With r²SCAN+rVV10, we obtain for a surface N atom (bonded to 2 H and Si, and to Si of the adsorbate; donating an H bond to N; level with the adsorbate-free surface's top heavy atom) beside intact adsorbed SiCl2 on β-Si3N4(0001) with 6.0 NH2 and 6.0 NH per nm² (coverage 0.67 per nm²) (remark: at best metastable, as a reacted form is lower) a shortest N–H bond of 1.02 angstrom, a largest bond length d(N–H) of 1.05 angstrom, a nitrogen–silicon bond length of 1.80 angstrom, an interatomic distance of the N-Si bond (substrate to adsorbate) of 1.93 angstrom and a H-to-acceptor separation in the H bond donated to nitrogen of 1.80 angstrom.